Simulation summary

DFT (r2SCAN) run on AlGa₃In₂As₆ (P3m1), Hg_Al defect, sublattice concentration 1/4 finished: ΔE_sub = 2.01 eV
PET-OMat-S (machine-learned potential) run on Hf2TiVO8 (C222) finished: atomic volume = 12.9 Å³ per atom
DFT (r2SCAN) run on Cs2Pt3S2Se2 (Fmm2) (remark: doubtful: it includes the strain energy of another functional's geometry) finished: formation energy = -0.87 eV per atom
DFT-PBE run on Ta₂N (10-10) (P-3m1), 13.4 Å thick layer finished: surface energy σ = 3.00 J m⁻²
HSE06@PBE run on GaAlIn₂S₃Se (Pm) finished: calculated energy gap = 1.90 eV
DFT-PBEsol run on ZnMg, slab cut parallel to the (100) plane, thickness ≈ 8 Å, indexed as {11-20} in the underlying hexagonal cell finished: electron work function = 3.54 eV
DFT-PBEsol run on Ga₂LiNaTe₄ (100) (I-4), 10.1 Å thick layer finished: electron affinity χ = 3.71 eV
PBEsol+D3(BJ) run on InGaSe2 (R3m) finished: atomic volume = 25.0 Å³ per atom
DFT-PBE run on LaSi2NbO8 (I-4m2), In substituting for Si (site 2 of 2), 1 in 6 (remark: doubtful) finished: net spin magnetisation per cell = 0.333 μ_B, largest local spin magnetic moment μ_spin = 0.108 μ_B
DFT (LDA) run on Hf3Zr2N5 (C2/m) finished: density of states within about 0.4 eV of the Fermi energy = 0.319 states/eV per atom
r2SCAN+rVV10 run on V₂NbTaSe₁₀ (Cm) finished: me* = 1.55 m0
DFT-PBEsol run on AlInO₃ (R3c) finished: C33 = 251.0 GPa, C44 = 93.61 GPa, highest Γ-point phonon frequency of the simulation cell = 676.4 1/cm, VRH Poisson's ratio = 0.263, longitudinal sound velocity vl (polycrystalline) = 7.164 km/s, transverse elastic wave velocity in the polycrystal = 4.061 km/s
GLLB-SC run on ilmenite NbLiO₃ (remark: doubtful) finished: me* = 3.52 m0
PET-OMAD-S+D3(BJ) (machine-learned potential) run on Bi₃SbSe₂Te₄ (Cm) finished: softest optical mode frequency at q = 0 (negative if unstable) = 36.58 1/cm
PBE+D3 run on Ga₈Se₇S (P1), neutral Va_Se defect (site 6 of 7), cell size N_atoms = 32 finished: calculated width of the largest electronic gap close to EF = 0.296 eV, calculated gap between the highest occupied and lowest unoccupied levels = 0.223 eV
PET-MAD-S 1.6 (machine-learned potential) run on CdLi₄P₂ (11-20) (R-3m), 6.6 Å thick layer finished: surface energy σ = 0.59 J m⁻²